Calculated properties

Within rev-vdW-DF2, Al(C2H5)2Cp adsorbed on Al/Co-terminated CoAl(110) is found to have a smallest bond length between Al of the adsorbate and Co of the surface of 2.42 angstrom, a minimum Al(ads)-Al(surf) bond distance of 2.57 angstrom, a smallest bond length between C of the adsorbate and Co of the surface of 2.06 angstrom, a smallest bond length between C of the adsorbate and Al of the surface of 2.24 angstrom, a length of the longest Al-C bond within the adsorbed species of 2.26 angstrom and a maximum C–C bond distance in the adsorbate of 1.54 angstrom.